low-density amorphous structure of InGaZnO4 at 4.75 grams per cubic centimetre, O atom (bonded to 2 In and 2 Zn; 2.88 Å from the defect) at an O vacancy holding one H (charge -1; as H on metal; the missing O was bonded to 1 In and 3 Zn; nearest metals Zn at 1.7 Å, In at 2.0 Å, Zn at 2.3 Å, Zn at 3.1 Å and Zn at 3.2 Å) / r2SCAN (remark: not checked against measurements; a learned potential made the glass; it may ionize in a larger cell; metals trap two of the electrons, and in HSE06 such forms are almost never as stable as charge +1; without the cell's charged background, about 0.2 eV higher per unit of positive charge; with the core hole its sign may differ) / initial-state O 1s core-level binding energy shift relative to the O average in the defect-free film: -0.17 eV / initial-state O 1s core-level binding energy shift relative to the same atom in the defect-free structure: -0.27 eV
amorphous phase of In-Ga-Zn-O with 1:1:2 cation stoichiometry, O atom (bonded to 2 Ga and 1 Zn; 3.12 Å from the defect) (the higher in shift of 2 such) at an O vacancy (charge +2; the missing O was bonded to 1 In and 2 Ga; nearest metals In at 2.2 Å, Ga at 3.0 Å, Ga at 3.0 Å, Zn at 3.1 Å and Ga at 3.4 Å) / r2SCAN (remark: not checked against measurements; a learned potential made the glass; without the cell's charged background, about 0.2 eV higher per unit of positive charge; with the core hole its sign may differ) / initial-state O 1s core-level binding energy shift relative to the O average in the defect-free film: 0.41 eV / initial-state O 1s core-level binding energy shift relative to the same atom in the defect-free structure: 0.34 eV
amorphous In-Zn oxide (In:Zn = 1:1), O atom (bonded to 1 In and 3 Zn; 3.56 Å from the defect) at an O vacancy (charge +2; the missing O was bonded to 1 In and 3 Zn; nearest metals Zn at 2.3 Å, Zn at 2.3 Å, Zn at 2.5 Å, In at 2.5 Å and Zn at 3.0 Å) / r2SCAN (remark: not checked against measurements; a learned potential made the glass; without the cell's charged background, about 0.2 eV higher per unit of positive charge; with the core hole its sign may differ) / initial-state O 1s core-level binding energy shift relative to the O average in the defect-free film: 0.01 eV / initial-state O 1s core-level binding energy shift relative to the same atom in the defect-free structure: 0.17 eV
amorphous phase of In-Ga-Zn-O with 5:1:6 cation stoichiometry, O atom (bonded to 1 In and 2 Zn; 3.72 Å from the defect) at an O vacancy (charge +2; the missing O was bonded to 2 In and 1 Ga; nearest metals In at 2.2 Å, Ga at 2.5 Å, Zn at 3.2 Å, Zn at 3.3 Å and In at 3.3 Å) / r2SCAN (remark: not checked against measurements; a learned potential made the glass; includes a lasting rearrangement of the glass; without the cell's charged background, about 0.2 eV higher per unit of positive charge; with the core hole its sign may differ) / initial-state O 1s core-level binding energy shift relative to the O average in the defect-free film: -0.10 eV / initial-state O 1s core-level binding energy shift relative to the same atom in the defect-free structure: 0.03 eV